DFT results

Within rSCAN, a CsCl-type LiAg(110) slab (9.0 Å film) is found to have a work function Φ of 3.64 eV.

Within DFT-PBE, Li₂AgGe in R3̄m is found to have an electronic DOS in a window of about ±0.4 eV centered on the Fermi energy of 0.188 states/eV per atom.

The (001) surface of AlH3 in Pnnm (8.6 Å film) was studied in DFT-PBEsol, where its distance between the top and bottom atomic planes of the slab equals 8.156 Å and its shortest interatomic distance equals 1.618 Å.

An indium atom occupying a magnesium lattice site in wurtzite MgO (1 in 18) was studied in DFT-PBEsol, where its a equals 3.311 Å, its cell length c equals 5.124 Å, its mean dopant-site bond length (CN = 4) equals 2.137 Å and its relative variation of the volume per atom equals 2.830 %.

A niobium atom occupying a tungsten lattice site (site 1 of 2) in ordered W₀.₅Mo₀.₅S₁.₂₅Se₀.₇₅ in P3m1 (1 in 6) was studied in PBE+D3(BJ), where its computed widest gap in the density of states around E_F equals 0.500 eV and its computed occupied-unoccupied gap equals 0.000 eV.

A neutral cesium vacancy defect in Cs₂AgInCl₆ double perovskite in Fm3̄m (30-atom cell) was studied in PBE+D3(BJ), where its computed widest gap in the density of states around E_F equals 0.990 eV and its computed occupied-unoccupied gap equals 0.000 eV.

Experimentally, SiO2 (phase not stated) has a band gap of 9.0 eV (indirect). Within HSE06@PBE, SiO₂ in Pna2₁ is found to have a computed E_gap of 7.51 eV.

a kesterite Ag₂ZnSiSe₄(100) slab (15.0 Å film) was studied in DFT-PBE, where its valence band maximum below the vacuum level equals 5.73 eV.

an InScAl₂O₆(001) slab in P2₁/c (7.7 Å film) was studied in PBEsol0, where its computed smallest valence-to-conduction band gap at the same k-point equals 3.538 eV.

a cuprite-type Ag₂O(111) slab (10.7 Å film) was studied in DFT (LDA), where its electron affinity χ equals 4.83 eV.

Within DFT-PBE, a neutral barium vacancy defect in Ba₂NaAgCu₂O₄ in P1̄ (30-atom cell) is found to have an average nearest-neighbor outward relaxation at the defect site of 0.298 Å and a maximum host-atom displacement of 1.202 Å.

Within DFT-PBEsol, a (110) film of PtAl (about 13 Å thick, with Mn for the outermost Al) is found to have a work function Φ of 4.76 eV.

an AgIn(100) slab in C2/m (12.2 Å film) was studied in vdW-DF-C09, where its E_surf equals 0.74 J/m^2.

Within DFT-PBE, an ordered Hf₀.₇₅Ti₀.₂₅O₂(010) slab in Immm (10.1 Å film) (remark: doubtful: it includes the strain energy of another functional's geometry) is found to have an E_surf of 1.03 J/m^2.

Within DFT-PBE, a Na₂SeO(110) slab in P4/mmm (4.1 Å film) is found to have an E_surf of 0.33 J/m^2.

Within PBE+D3(BJ), a niobium atom occupying a hafnium lattice site (next to 5 S and 1 Se) in ordered HfSSe₀.₅Te₀.₅ in Pm (1 in 8) is found to have an electronic DOS in a window of about ±0.4 eV centered on the Fermi energy of 0.457 states/eV per atom.

Within DFT (LDA), an InGaAlAs₃(112̄0) slab in P3m1 (10.4 Å film) is found to have an electron affinity χ of 4.40 eV.

Within DFT-PBEsol, a BiP(112̄0) slab in R3m (8.1 Å film) is found to have an average nearest-neighbor distance ⟨d_NN⟩ of 2.685 Å, a distance between the top and bottom atomic planes of the slab of 6.304 Å and a shortest interatomic distance of 2.683 Å.

Sb substituting for Ge (2-fold site) in SnSi3C2Ge2 in Pmm2 (under +3% of biaxial strain in the (001) plane (on the ordered crystal's own axes), 1 in 8) was studied in DFT (LDA), where its substitution energy equals 0.00 eV.

A carbon atom occupying a nitrogen lattice site (site 1 of 6) in In₂AlN₃ in P3m1 (16.7% C) was studied in DFT-PBEsol (remark: doubtful), where its total magnetization of the cell equals 0.279 μ_B and its maximum atom-resolved spin moment equals 0.122 μ_B.

Experiment gives the (110) surface of GaAs (F-43m) an electron affinity of 4.07 eV (single crystal, (110) face, photoelectric threshold minus gap). Within DFT-r2SCAN, a cubic GaAs(110) slab (14.3 Å film) is found to have an electron affinity χ of 4.09 eV.

A magnesium atom occupying a gallium lattice site in calcite-type GaBO₃ (1 in 8) was studied in DFT-PBEsol (remark: doubtful), where its total magnetization of the cell equals 0.980 μ_B.

Within PW91, In₄Sn in C2/m is found to have a computed E_gap of 0.00 eV.

Within DFT-PBE, a film, in (0001) orientation, of GaAlO₃ (about 9 Å thick, with Sc for the outermost Ga) is found to have an electron affinity χ of 1.29 eV.